Calculated properties

Formula & Space group & observed & Functional & Remark & E$_{form}$ [eV atom⁻¹] \\
\hline
tetragonal Al$_{2}$PtNi & No. 123 & - & DFT-PBEsol & - & -0.8 \\
HfTa2VC2 & Pm & - & hybrid DFT (HSE06) & doubtful: it includes the strain energy of another functional's geometry & -0.6 \\
tetragonal ZnIn$_{2}$Zr$_{3}$ & No. 123 & - & DFT-PBEsol & - & -0.4 \\
cubic InIr$_{2}$Hf & No. 225 & - & DFT (r2SCAN) & - & -0.7 \\
monoclinic AgLi$_{3}$Br$_{3}$I & No. 8 & - & DFT (r2SCAN) & - & -1.4 \\
orthorhombic copper germanium telluride & No. 44 & Cu2GeTe3 (phase not stated): formation enthalpy -92 kJ/mol (298 K, EMF) & hybrid DFT (HSE06) & doubtful: it includes the strain energy of another functional's geometry & -0.2 \\
monoclinic AlHg$_{2}$ & No. 11 & - & hybrid DFT (HSE06) & doubtful: it relaxed to a cell whose proportions differ from the given one's by over 8% & 0.1 \\
tetragonal HgK$_{2}$Se$_{2}$ & No. 139 & - & DFT-PBEsol & - & -0.8 \\
tetragonal RbCs$_{3}$Te$_{2}$ & No. 115 & - & DFT (LDA) & - & -1.1 \\
monoclinic BiLa$_{6}$PSe$_{4}$ & No. 12 & - & DFT (r2SCAN) & - & -2.0 \\
tetragonal Hg$_{4}$SSe$_{2}$Te & No. 115 & - & GAM & - & 0.0 \\
trigonal CaSr$_{2}$S$_{3}$ & No. 164 & - & hybrid DFT (HSE06) & - & -2.3 \\
KTlAg4Nb2S8 & Pm & - & hybrid DFT (HSE06) & - & -0.7 \\
rhombohedral Zn$_{3}$Cd$_{2}$S$_{2}$Te$_{3}$ & No. 160 & - & N12 & - & -0.4 \\
Zn2HgSbI3 & Pm & - & DFT (LDA) & doubtful: it includes the strain energy of another functional's geometry & -0.5 \\
orthorhombic Ga$_{3}$Al$_{2}$AsBi$_{4}$ & No. 44 & - & DFT-PBEsol & - & 0.0 \\